* the gas-phase abstraction Zn(C2H5)2 + NH2 → Zn(C2H4)(C2H5) + NH3: PBE0-D3(BJ)//ωB97X-D3(BJ) reaction enthalpy ΔH_r (298 K) -60.0 kJ/mol
* gas-phase reaction Hf(MeCp)2(CH3)2 + Si(O)(OSiH3)2 → Hf(OSi(OSiH3)2(cyclo[C(CH3)CHCHCHCH]))(MeCp)(CH3)2, second reactant: a molecular model of a silanone, which is an Si=O; surface modeled: silica: PBE0-D3(BJ)//ωB97X-D3(BJ) (remark: not checked against measurements) reaction enthalpy ΔH_r (298 K) -228.4 kJ/mol
* the gas-phase ligand exchange RhHCl2 + BH3 → RhH2Cl + BH2Cl: ωB97M-V//ωB97X-D3(BJ) (remark: not checked against measurements) reaction enthalpy ΔH_r (298 K) -76.4 kJ/mol, reaction Gibbs energy Δ_rG at 100 °C and 1 bar -76.7 kJ/mol, reaction Gibbs energy Δ_rG at 200 °C and 1 bar -77.1 kJ/mol, reaction Gibbs energy Δ_rG at 300 °C and 1 bar -77.5 kJ/mol, reaction Gibbs energy Δ_rG at 400 °C and 1 bar -78.0 kJ/mol
* the gas-phase protolysis In(CH3O)Cl2 + CH3OH → In(CH3O)2Cl + HCl: ωB97M-V//ωB97X-D3(BJ) reaction enthalpy ΔH_r (298 K) 84.8 kJ/mol, reaction Gibbs energy Δ_rG at 100 °C and 1 bar 91.3 kJ/mol, reaction Gibbs energy Δ_rG at 200 °C and 1 bar 93.5 kJ/mol, reaction Gibbs energy Δ_rG at 300 °C and 1 bar 95.7 kJ/mol, reaction Gibbs energy Δ_rG at 400 °C and 1 bar 97.8 kJ/mol
* the gas-phase reaction CF2C(OH)CHC(CF3)OH → CF3C(O)CHC(CF2)OH + H: r2SCAN+rVV10//PBE0-D3(BJ) (remark: not checked against measurements) heat of reaction, ΔH, at 298 K 261.9 kJ/mol
* the gas-phase protolysis Co(acac)2 + (CH3)3CNH2 → Co((CH3)3CNH)(acac) + Hacac, Hacac: acetylacetone (enol), acac: acetylacetonate: ωB97M-V//ωB97X-D3(BJ) (remark: this method missed its lab check on transition metals' reaction enthalpies) reaction enthalpy ΔH_r (298 K) 151.3 kJ/mol, reaction Gibbs energy Δ_rG at 100 °C and 1 bar 141.0 kJ/mol, reaction Gibbs energy Δ_rG at 200 °C and 1 bar 138.8 kJ/mol, reaction Gibbs energy Δ_rG at 300 °C and 1 bar 136.7 kJ/mol, reaction Gibbs energy Δ_rG at 400 °C and 1 bar 134.6 kJ/mol
* the gas-phase ligand exchange W(CH3)6 + SiH3N(CH3)2 → W(N(CH3)2)(CH3)5 + SiH3CH3: ωB97M-V//ωB97X-D3(BJ) (ωB97X-V for some structures) (remark: not checked against measurements) reaction enthalpy ΔH_r (298 K) -66.1 kJ/mol, reaction Gibbs energy Δ_rG at 100 °C and 1 bar -58.2 kJ/mol, reaction Gibbs energy Δ_rG at 200 °C and 1 bar -55.9 kJ/mol, reaction Gibbs energy Δ_rG at 300 °C and 1 bar -53.5 kJ/mol, reaction Gibbs energy Δ_rG at 400 °C and 1 bar -51.2 kJ/mol
* protolytic elimination of CH4 from BCl(CH3)2 + HCl to form BCl2CH3 in the gas phase: CCSD(T)//ωB97X-D3(BJ) reaction enthalpy ΔH_r (298 K) -77.1 kJ/mol
* gas-phase silylation Ir(hfac)(CO)2 + SiH4 → Ir(SiH3)(CO)2 + Hhfac, Hhfac: hexafluoroacetylacetone (enol), hfac: hexafluoroacetylacetonate: r2SCAN-D4//ωB97X-D3(BJ) (remark: not checked against measurements) reaction enthalpy ΔH_r (298 K) 137.7 kJ/mol
* gas-phase protolysis Al(CH3CH(CH3)O)(CH3O)(CH3) + CH3OH → Al(CH3CH(CH3)O)(CH3O)2 + CH4: r2SCAN-D4//ωB97X-D3(BJ) reaction enthalpy ΔH_r (298 K) -133.0 kJ/mol
* formation of Nb(N(CH3)2)4(SiH3) and SiH3N(CH3)2 from Nb(N(CH3)2)5 and Si2H6 in the gas phase: ωB97M-V//ωB97X-D3(BJ) (remark: not checked against measurements) reaction enthalpy ΔH_r (298 K) -1.3 kJ/mol, reaction Gibbs energy Δ_rG at 100 °C and 1 bar -15.0 kJ/mol, reaction Gibbs energy Δ_rG at 200 °C and 1 bar -18.1 kJ/mol, reaction Gibbs energy Δ_rG at 300 °C and 1 bar -21.0 kJ/mol, reaction Gibbs energy Δ_rG at 400 °C and 1 bar -23.8 kJ/mol
* vapor-phase ligand metathesis of RhCl(CO)2 with Ga(CH3)3 giving Rh(CH3)(CO)2 and Ga(CH3)2Cl: CCSD(T)//ωB97X-D3(BJ) (remark: not checked against measurements) reaction enthalpy ΔH_r (298 K) -8.3 kJ/mol
* the gas-phase ligand exchange MoHCl3 + SiH4 → MoH2Cl2 + SiH3Cl: r2SCAN-D4//ωB97X-D3(BJ) (remark: not checked against measurements) reaction enthalpy ΔH_r (298 K) 61.7 kJ/mol
* gas-phase silylation reaction MoOCl3 + SiH2Cl2 → MoO(SiHCl2)Cl2 + HCl: PW6B95-D3(BJ)//ωB97X-D3(BJ) (remark: not checked against measurements) reaction enthalpy ΔH_r (298 K) 58.1 kJ/mol
* protolytic elimination of HBr from Ta(NH2)2Br3 + NH3 to form Ta(NH2)3Br2 in the gas phase: ωB97M-V//ωB97X-D3(BJ) (remark: this method missed its lab check on transition metals' reaction enthalpies) reaction enthalpy ΔH_r (298 K) 46.5 kJ/mol, reaction Gibbs energy Δ_rG at 100 °C and 1 bar 47.3 kJ/mol, reaction Gibbs energy Δ_rG at 200 °C and 1 bar 46.9 kJ/mol, reaction Gibbs energy Δ_rG at 300 °C and 1 bar 46.2 kJ/mol, reaction Gibbs energy Δ_rG at 400 °C and 1 bar 45.3 kJ/mol
* protolytic elimination of CH4 from SiHI(CH3)2 + HI to form SiHI2CH3 in the gas phase: ωB97M-V//ωB97X-D3(BJ) reaction enthalpy ΔH_r (298 K) -73.6 kJ/mol, reaction Gibbs energy Δ_rG at 100 °C and 1 bar -70.6 kJ/mol, reaction Gibbs energy Δ_rG at 200 °C and 1 bar -69.4 kJ/mol, reaction Gibbs energy Δ_rG at 300 °C and 1 bar -67.9 kJ/mol, reaction Gibbs energy Δ_rG at 400 °C and 1 bar -66.3 kJ/mol